{"formula": "α-quartz SiO2(0001) (9.7 geminal silanols nm⁻²)", "case": "band of the Si-O stretch of OH bonded to Si (mixed with the antisymmetric Si-O stretch of OH bonded to Si; the higher in wavenumber of 2 such; 3 modes per cell) at the reacting site after the step O-H* + HfCl4 → O-HfCl3* + HCl, in-plane cell area of 1.4 nm²", "xc": "r2SCAN+rVV10", "remark": "such values missed their lab check in r2SCAN+rVV10; the product may have lower forms", "harmonic frequency ω of the band's lowest-frequency mode [1/cm]": 953, "upper end of the band's harmonic frequency range [1/cm]": 970}